We ran PET-OMAD-S (machine-learned potential) on SnSiGeC (space group R3m) (remark: doubtful: the cell and its end members may not have kept one structure) and found that its energy of mixing ΔE_mix (reference states: SnSiGe2 and SnSiC2, both in space group R3m) is 105.5 meV atom⁻¹.